Simulation summary

| crystal | symmetry | method | result |
|---|---|---|---|
| Be2Al5Si2As9 | C2 | HSE06 hybrid DFT | calculated band gap 1.06 eV |
| ordered W0.5Mo0.5S2 | Pc | rev-vdW-DF2 | density 6.30 g/cm³; energy above competing phases -2 meV/atom |